First-principles data

According to GAM, a (0001)-oriented YLuO3 surface [#148] (thickness t = 9.9 Å) has an ionization potential of 3.62 eV.
According to LDA, the (10-10) surface of Zr3NiCu2Al3 [P-62m] (16.9 Å film) has a DOS within ~0.2 eV of E_F of 0.684 states/eV per atom.
According to LDA, fluorine on the oxygen site in lithium nitrate [#15] (sublattice concentration 1/18) has a total magnetization of the cell of 1 Bohr magnetons and a maximum atom-resolved spin moment of 0.408 Bohr magnetons.
According to HSEsol, the (100) surface of BaPd2InGe [P4/nmm] (9.0 Å film) (remark: doubtful: it includes the strain energy of another functional's geometry) has a surface energy of 0.85 J/m2.
According to r2SCAN, a (010)-oriented RuPSe surface [#14] (thickness t = 8.9 Å) (remark: doubtful) has an electron work function of 4.76 eV.
According to HSE12, a neutral tin antisite on the lead site (site 2 of 3) in Pb3SnSe2Te2 [#99] (periodic cell with 32 atoms) has a calculated largest E_g near the Fermi energy of 0.387 eV and a calculated HOMO-LUMO energy gap ΔE_HL of 0.387 eV.
According to PBEsol, strontium on the gadolinium site in gadolinium nickelate [#167] (sublattice concentration 1/8) (remark: doubtful) has a DOS within ~0.4 eV of E_F of 0.373 states/eV per atom, an electron spin polarization in an energy window around E_F of -2.39 % and a total magnetization of the cell of 50.16 Bohr magnetons.
According to HSE06, P substituting for O (site 2 of 2) in CaNi4O8 [R-3m] (12.5% P) has a total magnetization of the cell of 1 Bohr magnetons.
According to r2SCAN, a neutral carbon antisite on the arsenic site in Ti4C2AsP [#187] (periodic cell with 32 atoms) has a DOS within ~0.4 eV of E_F of 0.511 states/eV per atom.
According to r2SCAN, BaSr4SnS6 [C2/m] has a ΔE_mix vs. C2/m Ba5SnS6 and C2/m Sr5SnS6 of 7.982 meV/atom.
According to PET-MAD-S 1.6 (machine-learned potential), Ba2H2Br3Cl [#6] has a volume of 28.0 Å³ per atom.
At the r2SCAN level, a neutral sodium antisite on the zinc site in NaZnSeH [#166] (periodic cell with 32 atoms) shows a maximum change in position of a host atom of 0.602 Å.
At the EAM (force field) level, the (110) surface of Pt5NiCu4 [P4/mmm] (5.8 Å film) shows a surface energy of 2.48 J/m2.
According to HISS, a neutral lanthanum vacancy (next to 6 Pt and 12 Zn) in La2Pt5Zn5 [#47] (periodic cell with 24 atoms) has a DOS within ~0.4 eV of E_F of 0.316 states/eV per atom.
According to r2SCAN, N substituting for P in Ga4PAsSb2 [I-4] (1 in 4) has a unit-cell parameter a of 5.805 Å, a unit-cell parameter c of 11.42 Å, a ⟨d⟩ from the doped site to its 4 NNs of 2.049 Å and a relative change in volume per atom of -3.280 %.
At the r2SCAN+rVV10 level, TaNbMo2Co10Al2 [Imm2] shows a formation energy from the elements of -0.01 eV per atom.
At the MACE-MPA-0 (machine-learned potential) level, Fe2CoGe [F-43m] shows a volume of 11.8 Å³ per atom.
According to PBEsol, tungsten on the aluminum site (site 2 of 2) in D022 vanadium trialuminide (doped with 3.7% tungsten) has a DOS within ~0.4 eV of E_F of 0.459 states/eV per atom.
At the HSE06 level, silicon on the phosphorus site (site 2 of 3) in In3Ga4P3As4 [#8] (sublattice concentration 1/9) (remark: doubtful) shows a substitution energy of 2.15 eV.
At the MACE-MPA-0 (machine-learned potential) level, copper on the ruthenium site in W2RuNi [#123] (sublattice concentration 1/8) shows a substitution energy of 0.86 eV.
According to LDA, InGa3As3Sb [#160] has a DOS within ~0.4 eV of E_F of 0.098 states/eV per atom.
At the r2SCAN+rVV10 level, selenium on the copper site in copper(II) metasilicate [#51] (sublattice concentration 1/8) (remark: not the ground state) shows a total magnetization of the cell of 7 Bohr magnetons and a maximum atom-resolved spin moment of 0.735 Bohr magnetons.
According to PET-OMat-S (machine-learned potential), Sc3RhNi2 [#123] has a Hill-averaged shear modulus G_H of 46.92 GPa, a Young's modulus (Voigt–Reuss–Hill average) of 123.7 GPa, a C11 of 179.9 GPa, a C12 of 78.99 GPa, a C13 of 85.76 GPa and a C33 of 160.8 GPa.
At the HSE06 level, vanadium tetraphosphide [#15] shows a DOS within ~0.4 eV of E_F of 0.323 states/eV per atom.
According to rSCAN, sulvanite-type copper vanadium selenide has a calculated largest E_g near the Fermi energy of 0.986 eV and a calculated HOMO-LUMO energy gap ΔE_HL of 0.986 eV.
At the PBEsol level, Sc6Sb5Te [#12] shows a B_0 of 72 GPa.
At the HSE06 level, a (11-20)-oriented KBiSe2 surface [#160] (thickness t = 4.2 Å) shows an ionization potential of 5.08 eV.
At the r2SCAN level, oxygen on the nitrogen site (next to 2 Ge and 2 Si) in SnGe2Si3N8 [#44] (sublattice concentration 1/16) shows a unit-cell parameter a of 5.735 Å, a b-axis lattice constant of 5.809 Å, a unit-cell parameter c of 8.199 Å, a ⟨d⟩ from the doped site to its 4 NNs of 2.094 Å and a relative change in volume per atom of 1.441 %.
Measurements on UTl3 (Pm-3m) find a = 4.688 Å (AuCu3 type). According to PBEsol, UTl3 [#221] has a unit-cell parameter a of 4.656 Å.
According to r2SCAN, a (001)-oriented Ti8Nb surface [#139] (thickness t = 6.0 Å) has a mean nearest-neighbour (NN) spacing of 2.760 Å, a slab thickness d between the centres of the outermost atoms of 3.833 Å and a shortest nearest-neighbor distance of 2.728 Å.
According to HSEsol, HfCu2 [#191] has a DOS within ~0.2 eV of E_F of 0.335 states/eV per atom and a ⟨v_F⟩ of 5.698 10⁵ m/s.
According to LDA, wolframite-type scandium orthotantalate [#13] (remark: doubtful: it includes the strain energy of another functional's geometry) has a formation energy from the elements of -3.68 eV per atom.